DFT results

Within one-shot HSE06 on r²SCAN+rVV10 orbitals and geometries, a free-standing Hf0.5Zr0.5O2 slab (parent phase: tetragonal P42/nmc, orientation: (101), cation layers: 3) (hkl for a 3.6 × 3.6 × 5.2 Å cell, Hf/Zr planes alternating, 4 × (O → 2 F) per face per 45 Å²) (remark: not checked against measurements; the film left that phase as it relaxed, and what it became depends on the search; the phase may yet survive in DFT; the k-mesh can miss a band edge) is found to have an ionisation energy on the higher-vacuum-level side of 10.20 eV, a lower of the two faces' vacuum levels minus the valence band edge energy of 9.30 eV, an electron affinity (EA) at the higher-vacuum-level face of 4.34 eV, an electron affinity relative to the lower of the film's two vacuum levels of 3.45 eV and a computed VBM–CBM gap (counting any surface states) of 5.86 eV. Within rev-vdW-DF2//r²SCAN+rVV10, the reaction Ti* + 4 F* + 4 Sn(acac)2(g) → Ti vacancy + Ti(acac)4(g) + 4 SnF(acac)(g) at a top Ti atom (originally bonded to 4 O and 2 F) on fluorinated anatase TiO2(101), with 10.3 F per nm² (1.16 nm² cell) (remark: r2SCAN+rVV10 missed its lab check on which materials etch) is found to have a ΔE_overall per atom removed of 3.53 eV. A surface Zn atom (bonded to 4 O; 1.6 Å below the adsorbate-free surface's top heavy atom) beside the adsorbed product of the step Ta(NMe2)5 → Ta(NMe2)4* + NMe2* on clean amorphous InGaZnO4 surface (at a coverage of 0.86/nm²) was studied in HSE06 ΔSCF on r²SCAN+rVV10 geometries (remark: its lab check passed, but had no case like this; one small patch, and a learned potential made the glass; its calibration, in a metal, may not carry over; the product may have lower forms), where its Zn 2p3/2 core ionization energy (relative to the vacuum level of the surface with no adsorbate, calibrated using one experimental peak) equals 1027.20 eV. an N dangling bond bonded to two Si, close to the interface of Si3N4 on polar GaN faces (2.7 Å into the amorphous Si3N4 from interface 1, the Ga face, (0001), of GaN against Si3N4, total charge 0, reaction: N-H + H′2 → N-H′ + HH′) was studied in DFT-HSE06 (remark: one path at one site in one model; the bonds that change differ from those named; an end point may not be fully relaxed; more than one step, with one saddle converged; not checked against measurements), where its transition-state energy relative to the isolated neutral passivated site and gas-phase H2 equals 2.19 eV. Cu(Ge) in diamond-cubic Ge [Fd-3m] (charge state -3) was studied in DFT-r2SCAN (remark: sensitive to a small gap between the defect's levels), where its k_stretch(Cu–Ge) for the 4 nearest Ge atoms equals 6.7 eV/Å². Within r²SCAN-D4/SMD//B3LYP-D4 with no outer waters, the aqueous equilibrium [Ni(SO4)(H2O)5] + SO4²⁻ ⇌ [Ni(SO4)2(H2O)4]²⁻ + H2O (ligand, in any protonation state: sulfate) (remark: the same calculation in ωB97M-V/SMD missed its lab check; the method's mean absolute error on like measurements is 8.8 log units) is found to have a log10 K_assoc at T = 25 °C of 8.6. cubic AlHfAu2 [Fm-3m] (r²SCAN geometry) was studied in PBEsol + Boltzmann transport with a constant mean free path (remark: the same calculation in r2SCAN missed its lab check; the lattice has imaginary phonons at 295 K in one or more functionals), where its apparent carrier concentration from the magnitude of the mean Hall coefficient at 295 K equals 1.77 ×10²² cm⁻³ and its carrier Hall mobility normalised to a mean free path of 1 nm at 295 K equals 2.62 cm²/(V s). The reaction HF(g) → HF(surface, split or whole) on initially bare Si0.5Ge0.5(100), with buckled dimers (p(2×2)), after adsorbing 0.8 HF per nm² (1.23 nm² cell) was studied in RPA@PBEsol//r²SCAN+rVV10 (remark: r2SCAN+rVV10 missed its lab check on metals; one random arrangement of the alloy), where its mean energy change of the reaction on going from zero to this coverage equals -2.45 eV. Within harmonic transition-state theory on RPBE//rev-vdW-DF2, the conversion of RuCl2(CO)3* + SiH3* to RuCl(CO)3* + SiH3Cl* on the Ru/Si-terminated (110) slab of RuSi in its CsCl-type phase (remark: a lower path, on which other bonds change too, may exist; a much lower path may exist) is found to have a log10(kf/s⁻¹) at 200 °C, per site at unit coverages of -3.1, a log10(kf/s⁻¹) at 300 °C, per site at unit coverages of -0.4, a log10(kf/s⁻¹) at 400 °C, per site at unit coverages of 1.6 and a log10 of the reverse rate constant in s⁻¹ at 300 °C, per site at unit coverages of -6.7. The reaction Ru(tmm)(CO)3 → Ru(tmm)(CO)2* + CO (Ru(tmm)(CO)3 = tricarbonyl(trimethylenemethane)ruthenium) on amorphous HfO2 surface bearing 6.7 OH groups per nm² (1.19 nm² surface unit cell) was studied in r²SCAN+rVV10 (remark: not checked against measurements; one patch of a glass that a learned potential made), where its reaction energy before product desorption, relative to the separated reactants equals 0.29 eV, its ΔE, separated reactants → separated products equals 0.68 eV and its energy of desorption of the volatile product equals 0.39 eV. Within rev-vdW-DF2, P substituting for S in free-standing monolayer GaS (remark: a lower bound, as the guest's own compounds aren't counted; not checked against measurements) is found to have an E_f(q=0) under Ga-rich conditions with black P as the P reference of 0.70 eV and an E_f(q=0) under S-rich conditions with black P as the P reference of 1.98 eV. CCN* → C2* + N* on Al/Co-terminated CoAl(110) was studied in r²SCAN+rVV10//rev-vdW-DF2 (remark: the same calculation in rev-vdW-DF2 missed its lab check; the slab's lower magnetic state isn't used), where its ETS − EIS, with the adsorbed reactant as initial state equals 1.46 eV.